Simulation summary

| compound | space group | system | theory | remark | result |
|---|---|---|---|---|---|
| AlPtRh2 | #123 | - | N12 | without LO-TO splitting | highest Γ-point phonon frequency 260 cm-1 |
| Ta2Se3 | #11 | -1% biaxial strain in the (010) plane | PET-OMat-S (machine-learned potential) | - | lowest optical phonon frequency at Γ (imaginary shown as negative) 68.74 cm-1 |